monoclinic tungsten diarsenide in #12, ε_[010] = +3%, uniaxial / PET-OMat-S (machine-learned potential) / lowest zone-centre optic mode frequency (negative when imaginary): 116.7 1/cm
cubic ordered MgTe0.75S0.25 in #215 / vdW-DF3-opt2 (remark: doubtful) / hole eff. mass (directional harmonic avg.): 0.617 m_0
tetragonal dinickel boride in #140, -2% isotropic strain within the (001) plane / r²SCAN / ε⊥ (normal to the (001) plane): 1.917 %
monoclinic AgMnO2 in #12, -2% isotropic strain within the (100) plane / mBEEF (remark: not the ground state) / largest atomic spin magnetic moment: 3.721 Bohr magnetons